DFT results

| crystal | space group | theory | result | measured |
|---|---|---|---|---|
| Ti3B4 | Immm | DFT (PBEsol) | density 4.66 g/cm³; energy above competing phases -3 meV/atom; states at Fermi level 0.32 per eV per atom | density 4.558 g/cm³ (X-ray density) |
| niobium carbide (Nb5C2) | C2/c | r2SCAN meta-GGA | density 7.83 g/cm³; energy above competing phases 89 meV/atom; cohesive energy 7.17 eV/atom; states at Fermi level 0.55 per eV per atom | - |
| strontium aluminum antimonide (Sr3AlSb3) | Cmce | r2SCAN meta-GGA | density 4.50 g/cm³; energy above competing phases -31 meV/atom; cohesive energy 3.46 eV/atom | density 4.58 g/cm³ (orthorhombic, calculated from the unit cell, X-ray diffraction) |
| Zr-Ta-Os compound ZrTaOs | P4/nmm | r2SCAN meta-GGA | density 14.30 g/cm³; energy above competing phases 72 meV/atom; cohesive energy 7.65 eV/atom; states at Fermi level 0.40 per eV per atom | - |
| palladium indium arsenide (Pd5InAs) | P4/mmm | DFT (PBEsol) | density 10.83 g/cm³; energy above competing phases -37 meV/atom; states at Fermi level 0.14 per eV per atom | - |
| CaAgIn4 | Cmcm | r2SCAN meta-GGA | density 6.79 g/cm³; energy above competing phases 16 meV/atom; cohesive energy 2.74 eV/atom; states at Fermi level 0.29 per eV per atom | - |
| Al2SiTe | I-42d | r²SCAN+rVV10 | density 3.32 g/cm³; energy above competing phases 41 meV/atom; cohesive energy 3.88 eV/atom | - |
| Th-Ir-Al compound ThIrAl | P-62m | r2SCAN meta-GGA | density 12.10 g/cm³; energy above competing phases -72 meV/atom; cohesive energy 6.56 eV/atom; states at Fermi level 0.51 per eV per atom | - |
| Mn11Pd21 | P4/mmm | r2SCAN meta-GGA | density 9.92 g/cm³; energy above competing phases 22 meV/atom; cohesive energy 4.24 eV/atom; states at Fermi level 0.45 per eV per atom | - |
| scandium cobalt phosphide (Sc3Co4P4) | Immm | r2SCAN meta-GGA | density 5.72 g/cm³; energy above competing phases 34 meV/atom; cohesive energy 5.10 eV/atom; states at Fermi level 0.36 per eV per atom | - |
| yttrium disilicide (YSi2) | P6/mmm | r2SCAN meta-GGA | density 4.20 g/cm³; energy above competing phases 96 meV/atom; cohesive energy 5.03 eV/atom; states at Fermi level 0.61 per eV per atom | density 4.265 g/cm³ (hexagonal, X-ray) |
| Ca-Zn compound Ca6Zn23 | Fm-3m | r²SCAN+rVV10 | density 5.75 g/cm³; energy above competing phases 23 meV/atom; cohesive energy 2.04 eV/atom; states at Fermi level 0.27 per eV per atom | - |